Within r²SCAN+rVV10, the band of the bend of SiH bonded to three Si (2 modes per cell) at the reacting site after the step SiH2* → SiH* + H* (bridging neighbouring atoms of two dimers in one row (Si and Ge)) on otherwise uncovered (001) face of silicon in its 2×1 reconstruction (2.4 nm² cell) (remark: not checked against measurements; this method's intensities are noisy on Si and Ge, and weak ones by twofold or more; the product may have lower forms) is found to have an infrared intensity I⊥ (per cell, field perpendicular to the surface plane) of 0.1 km/mol.
N diffusion into the Ni/Si-terminated NiSi(111) surface (axes b < a < c, the most weakly bound atom of an adsorbed layer of 5.2 N atoms/nm² (4 per cell), with the others left on the surface, from its most stable site on the surface to that up to 2.15 Å deep) was studied in RPBE on rescaled rev-vdW-DF2 geometries (remark: not checked against measurements; the layer reconstructs the surface, and other reconstructions may be lower), where its zero-point-exclusive overall barrier height equals 1.96 eV.